DFT results

Within PBEsol+D3(BJ), α-NaH2N (under uniaxial strain of +4.5% in the [001] direction, other dimensions fixed) is found to have a hole mass (harmonic mean over directions) of 2.734 m_e, an energy relative to the unstrained cell of 2.000 meV/atom and a uniaxial stress, positive in tension of 1.177 GPa.

Mg2Cd2O3S (space group P4/mmm) was studied in optB88-vdW, where its hole mass (harmonic mean over directions) equals 0.581 m_e.

hexagonal PbSi4C7 (space group P-6, #174) was studied in PBE+D3(BJ) (remark: doubtful: the gap is so narrow that the bands may be inverted), where its hole mass (harmonic mean over directions) equals 0.107 m_e.

Within r2SCAN, CdZnSSe (space group P3m1) is found to have a hole mass (harmonic mean over directions) of 0.389 m_e.